First-principles data

transition-state theory on rev-vdW-DF2//r²SCAN+rVV10 predicts that the reaction O-H* + SiMe3(NEt2) → O-SiMe3* + HNEt2 (SiMe3(NEt2) = (diethylamino)trimethylsilane) on SiOCH model surface of methylated a-SiO₂ (2.8 Si-CH₃/nm², 1.4 OH/nm²) (in-plane cell area 1.45 nm², pressure of the gas 10 Pa) (remark: this method missed its lab check on sticking probabilities; one patch of a glass that a learned potential made; the slab may have a lower form) has an Arrhenius activation energy of the surface reaction starting from the adsorbed state at 250 °C of 0.53 eV, a lg(k/s⁻¹) for the reaction starting from the adsorbed state, 250 °C of 6.5, a log10 of the back-reaction rate constant in s⁻¹ at 250 °C of 0.9 and a lg of the reactive collision probability at the surface at 250 °C of -5.5.